First-principles data

Within rev-vdW-DF2, a Va_Rh⁰ center (11-fold site) in Rh3Si2 (space group No. 164) (under -1% of biaxial strain in the (0001) plane, 30-atom cell, Si-rich) (remark: doubtful: it includes the strain energy of another functional's geometry) is found to have a defect formation enthalpy ΔHf of 0.95 eV.

Within PBEsol, CdZn2O3 (space group R3) is found to have a mean atomic volume of 13.1 Å³ per atom.

An Au_Mn center in MnCr2S4 (space group No. 141) (1 in 4) was studied in PBEsol (remark: doubtful: the moment doesn't fit the electron count, so bands are partly filled on this k-mesh), where its net spin magnetic moment per cell equals 8.777 Bohr magnetons and its largest atomic spin magnetic moment equals 3.836 Bohr magnetons.

ZrRuN2 (space group No. 166) was studied in MACE-MPA-0 (machine-learned potential), where its E_form equals -0.62 eV/atom.

Within r2SCAN, a Va_Ta⁰ center in Ta2TiC3 (space group No. 139) (30-atom cell, from the pure elements) (remark: doubtful: it includes the strain energy of another functional's geometry) is found to have a defect formation enthalpy ΔHf of 4.97 eV.

The (11-20) facet of GaAlNAs (space group No. 156) (3.5 Å film) was studied in PBEsol, where its electron affinity χ equals 3.21 eV.

The (001) facet of MnSe (space group No. 225) (10.2 Å film) was studied in LDA, where its surface formation energy equals 0.47 J/m².

A 2D sheet of Sn2SSe3 (space group No. 11) (1 layer) was studied in r2SCAN+D3(BJ) (remark: doubtful), where its electron affinity χ equals 5.30 eV.